Simulation summary

Within anisotropic Eliashberg theory in r2SCAN, Cu3Sn (P63/mmc) is found to have an anisotropic Migdal–Eliashberg critical temperature Tc calculated with r²SCAN of 0.0 K. Experiment gives Cu3Sn (phase not stated) a superconducting temperature of 1.31 K.